DFT results

- orthorhombic In4N2PSb (space group Amm2, orthorhombic), Ru substitutional on Sb (RuSb), 1 in 4: GGA-PBEsol energy of substitution -0.26 eV